Task: estimate the DFT-PBE result for Ca₄Se₃SO₁₂ [Pm, No. 6].
Answer: energy relative to the composition-weighted average of CaSeO₃ and CaSO₃ in their Pnma forms 4.039 meV atom⁻¹

Task: estimate the DFT-PBE result for Ti₃ZrHf₂N₆ [P2/m, No. 10].
Answer: unit-cell edge length a 5.420 Å, lattice constant b 3.131 Å, unit-cell parameter c 7.675 Å and conventional-cell β 90.20 degrees

Q: What does PET-OMat-S (machine-learned potential) give for the (001) surface of Ti2Ag [I4/mmm] (6.0 Å film)?
A: The E_surf is 2.5 J/m².

Q: What does DFT-PBE give for Al₃CuAg [P3m1, No. 156]?
A: The calculated band gap is 0.0 eV.

Q: What does PET-OMat-S (machine-learned potential) give for InSi₉C₁₀ [Pm, No. 6] (two dopants in close proximity)?
A: The energy of the pair relative to the two isolated defects is -0.184 eV.

Q: What does DFT-PBEsol give for a (010) slab of BiAgO₂ [C2/m, No. 12] (5.3 Å slab)?
A: The E_vac − E_VBM is 4.8 eV.

Q: What does DFT-PBE give for a (100) slab of Ba₃Ge₂ [P4₃2₁2, No. 96] (12.5 Å slab)?
A: The work function Φ is 2.4 eV.

Task: estimate the PET-OMat-S (machine-learned potential) result for a (001) slab of Al₁₂W [Im3̄, No. 204] (3.8 Å slab).
Answer: E_surf 1.2 J/m²

Q: What does DFT-PBEsol give for a neutral Te-site vacancy (VTe) in SnSb₂S₂Te₂ [R3̄m, No. 166] (28-atom supercell, referenced to the pure elements)?
A: The E_form is 0.5 eV.

Task: estimate the revPBE result for Cu₃Zn₂Ca [Cmmm, No. 65].
Answer: electronic density of states near the Fermi level (within about 0.4 eV) 0.435 states/eV per atom

Q: What does DFT-PBE give for a B-on-C substitution (BC) in Nb₄C₂PS [P6̄m2, No. 187] (+2.4% biaxial strain in the (0001) plane, 1/8 doping)?
A: The electronic density of states near the Fermi level (within about 0.4 eV) is 0.385 states/eV per atom.

Q: What does DFT (r2SCAN) give for Al₈AgCuNi₂Pt₄ [Imm2, No. 44]?
A: The calculated band gap is 0.0 eV.

Q: What does DFT-PBEsol give for Ge5Si [P3m1] (remark: doubtful: the gap is so narrow that the bands may be crossed or inverted)?
A: The calculated band gap is 0.0 eV.

Q: What does DFT-PBEsol give for CuMgO₂ [Amm2, No. 38]?
A: The electronic density of states near the Fermi level (within about 0.4 eV) is 0.376 states/eV per atom.

Q: What does PET-OMat-S (machine-learned potential) give for a (110) slab of NaK₂Cl₃ [I4/mmm, No. 139] (6.2 Å slab)?
A: The E_surf is 0.1 J/m².

Task: estimate the PET-OMat-S+D3(BJ) (machine-learned potential) result for Cd4HgTe3Se2 [Imm2].
Answer: heat of formation -0.4 eV per atom

Task: estimate the PBE+D3(BJ) result for a neutral native S interstitial (Sᵢ) in SnTiS₄ [P3m1, No. 156] (24-atom supercell).
Answer: maximum host-atom displacement Δr_max 1.091 Å

Q: What does optB86b-vdW give for a (110) slab of B2 CuSc (18.5 Å slab)?
A: The electronic density of states near the Fermi level (within about 0.2 eV) is 0.831 states/eV per atom.

Q: What does DFT-PBE give for a (110) slab of zinc-blende AlP [F4̄3m, No. 216] (15.6 Å slab)?
A: The E_vac − E_CBM is 4.5 eV.

Q: What does DFT-PBEsol give for a (112̄0) slab of CoMn [P6̄m2, No. 187] (7.3 Å slab) (remark: doubtful)?
A: The work function Φ is 4.5 eV.

Q: What does PET-OMAD-S (machine-learned potential) give for WNb₃Ta₂C₆ [C2/m, No. 12]?
A: The VRH shear modulus G is 134.4 GPa, the isotropic Young's modulus in the Voigt–Reuss–Hill (VRH) scheme is 350.1 GPa, the Poisson's ratio (Voigt–Reuss–Hill average) is 0.302, the longitudinal sound speed in the polycrystalline material is 6.447 km s⁻¹, the polycrystalline shear wave velocity is 3.433 km s⁻¹ and the ΘD (elastic) is 515.4 K.

Task: estimate the rev-vdW-DF2 result for a (0001) slab of TaGe₂ [P6₂22, No. 180] (6.7 Å slab).
Answer: electronic density of states near the Fermi level (within about 0.2 eV) 0.946 states/eV per atom

Task: estimate the DFT-PBE result for Mo₆Fe₇ mu phase.
Answer: electronic density of states near the Fermi level (within about 0.4 eV) 1.120 states/eV per atom, spin polarisation near the Fermi level -5.44 % and largest local spin magnetic moment μ_spin 0.984 μB

Q: What does DFT-PBEsol give for Li4MgZnSiGeO8 [Pm]?
A: The heat of formation is -2.3 eV per atom.